## Rh substituted for one Si atom 5.1 Å below the Si-terminated C49-TiSi2(021) surface, axis setting a < c < b
rev-vdW-DF2 results
remark: the real surface would probably be partly covered by its own adatoms
height of Rh above the clean surface's top atoms: -5.24 Å
displacement of Rh from the lattice site: 0.32 Å
distance from Rh to the nearest Si: 2.48 Å
distance from Rh to the nearest Ti: 2.59 Å
Bader charge of Rh: -1.02 e
largest displacement of a host atom: 0.20 Å

## In2O3 in the amorphous phase, O atom (bonded to 4 In; 3.03 Å from the defect) at an O vacancy holding one H (charge -1; as H on metal; the missing O was bonded to 4 In; nearest metals In at 1.9 Å, In at 2.2 Å, In at 2.4 Å, In at 2.4 Å and In at 3.4 Å)
HSE06 on r²SCAN geometries results
remark: such values missed their lab check; a learned potential made the glass; it may ionize in a larger cell; metals trap two of the electrons, and in HSE06 such forms are almost never as stable as charge +1; includes a lasting rearrangement of the glass
quadrupole coupling C_Q of ¹⁷O: -1.88 MHz

## (2×2)-O/Ru(0001), 0.25 ML in hcp hollow sites, band of the Ru-O stretch of O bonded to Ru and W (one mode per cell) at the reacting site after the step WF6 → WF5* + F*, 1.0 nm² per periodic cell
r²SCAN+rVV10 results
remark: such values missed their lab check in r2SCAN+rVV10; the product may have lower forms
harmonic wavenumber: 393 cm-1

## substrate-free Hf0.5Zr0.5O2 film with a thickness of 6 cation layers, cut parallel to the (001) plane of the polar Pca21 crystal, after uptake of 1 HCl on each of the two surfaces of a 26 Å² cell, polar axis [001], Hf and Zr occupying alternate planes, face polarity assigned from the original cut
one-shot HSE06 on r²SCAN+rVV10 orbitals and geometries results
remark: not checked against measurements; the film left that phase as it relaxed, and what it became depends on the search; rough, as the bare film leaves this phase
energy change from the bare film (per HCl taken up, negative if favorable): -1.772 eV

## gaseous Mn(SiH3)(CO)5⁺, doublet, cation of: pentacarbonyl(silyl)manganese
ωB97X-D3(BJ) results
Hirshfeld charge on the Mn atom: 0.02 e
Hirshfeld charge on the silyl ligand: 0.16 e
least positive Hirshfeld charge on one carbonyl ligand: 0.14 e
most positive Hirshfeld charge on one carbonyl ligand: 0.21 e
Hirshfeld spin population on the Mn atom: 0.96
Hirshfeld spin population on the silyl ligand: -0.04

## dangling bond of Ge3≡Ge• type near the Ge(110)/GeO2 interface, 0.8 Å into the Ge from interface 2, total charge 0, reaction: Ge• + H2 → Ge-H + H
RPBE results
remark: one path at one site in one model; not checked against measurements
reaction energy from separated reactants to separated products: 1.86 eV

## Al3Sc (Pm-3m), V_Al-O_i, in a hole beside the vacant site
r²SCAN + defect scattering theory results
remark: not checked against measurements
residual resistivity in the dilute limit: 19.8 μΩ cm per at.%

## hydroxylated (101) face of α-cristobalite SiO2 with 4.9 OH nm⁻² present as single silanols, band of the O-H stretch of hydrogen-bonded OH bonded to Si (the lower in wavenumber of 2 such; one mode per cell) at the reacting site before the step Zr-O-H* + HfCl4 → Zr-O-HfCl3* + HCl (earlier: ZrCl4 binds at O-H and loses Cl as HCl, then H2O replaces the grafted group's Cl with OH, releasing HCl (three times)), 1.6 nm² per periodic cell
r²SCAN+rVV10 results
mean length of the stretching bonds: 0.984 Å
Cartesian force constant between the bond's two atoms (along the bond): 39.1 eV/Å²
hydrogen-bond length from H to O: 1.77 Å

## zinc-blende GaSb, H_Sb center, neutral charge state, relaxed off-site H, interstitial-vacancy-like configuration
DFT (PBEsol) results
remark: its small supercell probably lowers the symmetry; from a small supercell, whose images affect the defect strongly; the host's gap nearly or wholly closes in this functional; rough, as an atom is too loosely held to be harmonic
stretching force constant between H and Ga (the nearest Ga among the neighbors of H and of its starting site): 10.0 eV/Å²
stretching force constant between H and Ga (the 2nd nearest Ga among the neighbors of H and of its starting site): -0.2 eV/Å²
stretching force constant between H and Ga (the 3rd nearest Ga among the neighbors of H and of its starting site): -0.2 eV/Å²
stretching force constant between H and Ga (the 4th nearest Ga among the neighbors of H and of its starting site): -0.2 eV/Å²
stretching force constant between H and Sb (the 2 nearest Sb among the neighbors of H and of its starting site): 0.4 eV/Å²

## cubic O3Y2 (Ia-3), N_O-Ge_Y, charge -1, spin 1/2, on the Y site with 6 O at a mean 2.28 Å, about C1 symmetry, nucleus: O with 3 Y at 2.13 to 2.22 Å, 2.98 Å from the atom with the most spin
HSE06 hybrid DFT results
remark: this charge is never the stable one
principal ¹⁷O hyperfine value (smallest in size): -26.6 MHz
principal ¹⁷O hyperfine value (middle in size): -26.8 MHz
principal ¹⁷O hyperfine value (largest in size): -49.1 MHz
core-polarization part of the isotropic ¹⁷O hyperfine coupling: 5.71 MHz

## rutile O2Sn (P42/mnm), Cu_Sn center, charge 0, spin 3/2, about C2v symmetry, nucleus: Sn with 6 O at 2.05 to 2.08 Å, 3.58 Å from the atom with the most spin, mean of 2 alike
PBEsol on HSE06 geometries results
remark: the ground state is unsure; the isotropic part lacks core polarization
isotropic ¹¹⁹Sn hyperfine coupling a: -9.76 MHz
axial ¹¹⁹Sn hyperfine coupling b (A∥ = a + 2b): -1.75 MHz

## amorphous oxide of In and Zn in the atomic ratio 1:2, O atom (neighbours Zn at 1.95 Å (which has 4 O), Zn at 2.00 Å (4 O), In at 2.10 Å (5 O), Zn at 2.45 Å (3 O); 3.34 Å from the defect) at an O vacancy (charge 0; the missing O was bonded to 1 In and 2 Zn; nearest metals Zn at 1.6 Å, Zn at 1.6 Å, In at 1.9 Å, Zn at 3.3 Å and Zn at 3.4 Å), 1 eV broadening, energies calibrated against the measured ZnO peak
r²SCAN with half a core hole results
remark: such values missed their lab check; a learned potential made the glass
onset of the O K-edge absorption (where the cross-section reaches 0.25 Mb): 531.30 eV
centroid of the O K-edge absorption (over 528 to 548 eV): 538.26 eV
peak energy of the O K-edge absorption (the only peak): 536.3 eV

## rutile GeO2, As_Ge center, charge 0, spin 1/2, about D2h symmetry, nucleus: O with 2 Ge at 1.87 to 1.91 Å and 1 As at 1.93 Å, 1.93 Å from the atom with the most spin, mean of 4 alike
DD-PBE0 on HSE06 geometries results
remark: this charge is never the stable one
isotropic ¹⁷O hyperfine coupling a: -109 MHz
axial ¹⁷O hyperfine coupling b (A∥ = a + 2b): -15.9 MHz
quadrupole coupling eQVzz/h of ¹⁷O: 8.24 MHz
net spin on the atom (in its Voronoi cell): 0.098 electrons

## clean alpha-Al2O3 (1-102), ordered monolayer of the alcohol C10H5F17O (R-OH → RO* + H*, R = 1H,1H,2H,2H-perfluorodecyl, H* on a surface anion), 2.74 × 10¹⁴ molecules/cm², 2 per cell
optB88-vdW on rev-vdW-DF2 geometries results
remark: this kind of calculation missed its lab check; such changes were mostly too negative
change in work function on coating (the step in the vacuum level, with no band bending): 0.29 eV

## amorphous oxide of Ga and Zn in the atomic ratio 2:1, O atom (bonded to 2 Ga and 1 Zn; 3.02 Å from the defect) at an O vacancy with two H 3.4 and 5.8 Å away (charge +2; as one H on metal and a hydroxyl; the missing O was bonded to 2 Ga and 1 Zn; the metals nearest to the vacant site are Ga at 1.7 Å, Ga at 2.0 Å, Zn at 2.2 Å, Ga at 3.3 Å and Zn at 3.4 Å)
r2SCAN meta-GGA results
remark: not checked against measurements; a learned potential made the glass; includes a lasting rearrangement of the glass; without the cell's charged background, about 0.2 eV higher per unit of positive charge; with the core hole its sign may differ
initial-state O 1s binding-energy shift (relative to its element's mean in the defect-free film): 0.06 eV
initial-state O 1s binding-energy shift (relative to the same atom without the defect): 0.33 eV

## InN(0001) surface with spectator H adatoms away from the reaction site, reaction OH* + H* → O* + H2(g) (elimination from an adsorbed fragment; the group's H leaves with the other site's H) at two neighbouring top atoms (In-OH and In-H), 0.75 ML H coverage, 1.30 nm² surface cell
transition-state theory on ωB97M-V//r²SCAN+rVV10 results
remark: not checked against measurements; the surface rearranged as it relaxed
log10 of the rate constant of crossing the barrier in s⁻¹ (400 °C): 1.1
log10 of the rate constant of crossing the barrier in s⁻¹ (550 °C): 3.2
log10 of the rate constant of crossing the barrier in s⁻¹ (700 °C): 4.6

## amorphous Al2SiO5, reaction Al-O + NH3 → Al-NH2 + H-O of one molecule with one Al-O bond, at one 1.8 Å bond picked as typical, with the attacked Al bonded to 4 O, and the leaving O to 1 Si and 2 Al at angles of 92° and 138° to the bond, in the product
r²SCAN+rVV10 results
remark: a learned potential made the glass; other bonds change too
Bader charge of the attacked Al: 2.48 e
Bader charge of the leaving O: -1.54 e
Bader charge of the molecule's N: -1.65 e
Bader charge of the transferred H: 0.66 e

## ferroelectric orthorhombic (Pca2_1) Hf0.5Zr0.5O2(111) sandwiched between short-circuited Ir(111) electrodes, 6 cation planes thick, ordered alloy, fcc Ir strained to fit the film, abrupt single-domain model, polarization counted from cubic fluorite, with 1/2 O added for each outermost cation at its top interface, polarized toward the top interface
PBEsol on r²SCAN+rVV10 geometries results
remark: not checked against measurements
out-of-plane electric field in the film (negative if it opposes the polarization): 2.6 MV/cm

## gaseous Sc(OH)2, name: dihydroxoscandium
binary-encounter-Bethe (BEB) theory on G0W0 levels//ωB97X-D3(BJ) results
remark: not checked against measurements
total electron-impact ionization cross section at 50 eV: 8.23 Å²
total electron-impact ionization cross section at 70 eV: 8.72 Å²
total electron-impact ionization cross section at 100 eV: 8.61 Å²
total electron-impact ionization cross section at 200 eV: 7.07 Å²
total electron-impact ionization cross section at 500 eV: 4.30 Å²
total electron-impact ionization cross section at 1000 eV: 2.64 Å²

## amorphous oxide with a metal composition of In:Ga:Zn = 3:1:1, In atom (neighbours O at 2.06, 2.08, 2.29 and 2.35 Å; H at 1.75 Å; nearest metal Zn at 3.14 Å; 1.75 Å from the defect) at an O vacancy holding one H (charge -1; as H on metal; the missing O was bonded to 4 In; nearest metals In at 2.1 Å, In at 2.1 Å, In at 2.5 Å, In at 2.6 Å and In at 2.8 Å)
LAK ΔSCF on r²SCAN geometries results
remark: not checked against measurements; a learned potential made the glass; it may ionize in a larger cell; metals trap two of the electrons, and in HSE06 such forms are almost never as stable as charge +1; without the cell's charged background, about 0.2 eV higher per unit of positive charge
core-level In 3d binding-energy shift (relative to its element's mean in the defect-free film): -0.01 eV

## (110)-oriented germanium with hydrogen surface termination outside the reaction site, band of the bend of GeH bonded to three Ge (2 modes per cell) beside the reacting site before the step PH3(g) → PH2* + H* (at two bonded surface atoms (bare Ge and bare Ge)), 1.4 nm² per periodic cell
rev-vdW-DF2 results
remark: not checked against measurements
infrared intensity (per cell, field normal to the surface): 1.6 km/mol

## Ni3Si (Pm-3m), migration of the Co interstitial
RPBE on r²SCAN geometries results
remark: not checked against measurements
migration barrier (within the (010) plane): 0.25 eV
migration barrier (in all three dimensions): 1.34 eV
solution energy at the highest saddle (against bulk Co): 3.75 eV

## NW2 (I41/amd), Bi_W center
r2SCAN meta-GGA results
Bader charge of Bi: 0.44 e
magnetic moment of Bi: 0 μB
relaxation volume: 11.6 Å³
shortest Bi-N distance: 2.39 Å
shortest Bi-W distance: 2.79 Å

## Si–Si bond breaking by F⁻ attack on Si(SiH3)F2-SiH3 in water (cluster model for Si), associative pathway, 2 additional explicit waters, etchant concentration 1 mol/L
LC-ωPBE-D3(BJ)/SMD//B3LYP-D4 results
remark: this method missed its lab check; the change with temperature is unreliable
log10 of the Eyring rate per bond in s⁻¹ (80 °C, 1 mol/L of etchant): 1.4

## bare, unpassivated (110) InP, F atom (bonded to P of the surface; one of 2 alike) of reacted NF3 (split into N (on In and P), 2 × F (on P) and F (on In)), surface coverage 0.68 nm⁻²
r²SCAN ΔSCF on r²SCAN+rVV10 geometries results
remark: its lab check passed, but had no case like this; other products may be lower
core-level F 1s binding energy (from the vacuum level of the adsorbate-free surface, calibrated to one measured line): 691.01 eV

## [In(H2O)6]³⁺(aq) + C5H8NO2⁻(aq) ⇌ [In(C5H8NO2)(H2O)4]²⁺(aq) + 2 H2O, ligand, in any protonation state: L-prolinate
r²SCAN-D4/SMD//B3LYP-D4 with no outer waters results
remark: the same calculation in ωB97M-V/SMD missed its lab check; the method's mean absolute error on like measurements is 10.1 log units
log10 of the binding constant at 25 °C: 19.0

## dangling bond of O3≡Si• type near the Si(001)/SiO2 interface, 3.1 Å into the amorphous SiO2 from interface 1, total charge 0, reaction: Si-H → bare Si + H on a nearby anion
r²SCAN + transition-state theory with a kT/h prefactor results
remark: one path at one site in one model; the same calculation in HSE06 missed its lab check
log10 of the zero-point-corrected forward rate per second (at 125 °C): -31.2
log10 of the zero-point-corrected forward rate per second (at 400 °C): -12.9
log10 of the zero-point-corrected reverse rate per second (at 125 °C): 2.7
log10 of the zero-point-corrected reverse rate per second (at 400 °C): 7.1

## bare (111)-oriented iridium surface, W atom (in Cl3W; bonded to 3 Cl, and to 4 Ir of the surface) of the adsorbed product of the step WCl4* → WCl3* + Cl* (earlier: WCl5 dissociates at its bond to Cl), surface coverage 0.98 nm⁻²
r²SCAN+rVV10 results
remark: the product may have lower forms
shortest bond length W-Cl: 2.35 Å
longest bond length W-Cl: 2.38 Å
shortest bond length W-Ir (to the surface): 2.37 Å
longest bond length W-Ir (to the surface): 3.12 Å
height above the adsorbate-free surface's top heavy atom: 2.1 Å

## chlorinated monoclinic HfO2(-111), with 9.2 Cl per nm², ligand transfer Cl* + Zn(CH3)2 → CH3* + ZnCl(CH3), which hands CH3 to a top Hf atom (originally bonded to 4 O and 3 Cl), 1.31 nm² cell
HSE06-D3(BJ)//r²SCAN+rVV10 results
remark: r2SCAN+rVV10 missed its lab check on barriers; includes the strain of a crowded layer
activation barrier (from the adsorbed state): 0.91 eV
transition-state energy (relative to the separated reactants): 0.43 eV

## a single Fe adatom on Si(100)-(2×1), with one Cl on each dimer atom
rev-vdW-DF2 results
remark: the same calculation in r2SCAN+rVV10 missed its lab check on barriers; the adatom is metastable, as it's lower once it enters or rearranges the surface; it may sink or react before it hops; it lies within the top layers, so is no ordinary adatom
hopping diffusion barrier in the easiest direction: 1.014 eV
hopping diffusion barrier in the second easiest direction: 1.358 eV

## O diffusion along the coincidence interface of Mo(110) with Si-terminated 3C-SiC(111), 6:5 supercell match, relative rotation 19.5°, with the strain (2.3% and 0.2%) applied to SiC
r2SCAN meta-GGA results
remark: this method missed its lab check; an idealized interface
segregation energy from its most stable site in bulk Mo (negative if bound): -2.40 eV

## α-Ga2O3 (R-3c), N on O's site, charge +5, N relaxed off the site, like an interstitial beside a vacancy, no free-carrier scattering, 1e20 defects/cm³
HSE06 (partly with r²SCAN force constants) + T-matrix and Boltzmann transport results
remark: the same calculation in r2SCAN missed its lab check on dopants that give free carriers
mean phonon-defect scattering rate from the mass change alone (1.5 THz): 0.00018 ns⁻¹
mean phonon-defect scattering rate from the mass change alone (2 THz): 0.00053 ns⁻¹
mean phonon-defect scattering rate from the mass change alone (3 THz): 0.0023 ns⁻¹
mean phonon-defect scattering rate from the mass change alone (4 THz): 0.0050 ns⁻¹
mean phonon-defect scattering rate from the mass change alone (6 THz): 0.0042 ns⁻¹
mean phonon-defect scattering rate from the mass change alone (8 THz): 0.13 ns⁻¹